Formula & Case & Theory & Remark & Result \\
\hline
reaction CuI* + Al* → AlI* + Cu* on Al-terminated θ-CuAl2(001) & - & RPBE//rev-vdW-DF2 & this method puts whole depositions too far uphill; the surface itself rearranges & ΔE$_{rxn}$ (species adsorbed separately) 0.55 eV \\
a 3-atom Ru cluster on bare NiAl(110) & lowest form found, unreacted with the surface & RPBE & the same calculation in r2SCAN+rVV10 missed its lab check; its magnetic state differs between methods & cluster binding energy per atom vs. separated adatoms on the surface (positive = bound) 0.39 eV; binding energy of one atom to the rest of the adsorbed cluster, relative to an isolated adatom (positive if bound) 0.45 eV; ΔE per atom relative to bulk metal 1.69 eV; average energy per atom needed to remove all atoms of the cluster from the surface to vacuum as free atoms 4.29 eV \\
gas-phase dissociation Zr(NMe2)2(OH)2⁻ → Zr(NMe2)2(OH)⁻ + OH & - & ωB97M-V//ωB97X-D3(BJ) & not checked against measurements; the ion is at best metastable & dissociation energy at 0 K 4.81 eV \\
V_O near the interface of orthorhombic Hf$_{0.5}$Zr$_{0.5}$O$_2$ with its (100) face on amorphous SiO$_2$ & 4.6 Å into the amorphous SiO2 from interface 2, at a site bonded to 2 Si & TASK & one site in one model; one charge is only metastable; the same calculation in HSE06 missed its lab check & CTL (+1/0) relative to the o-Hf$_{0.5}$Zr$_{0.5}$O$_2$ VBM -0.35 eV \\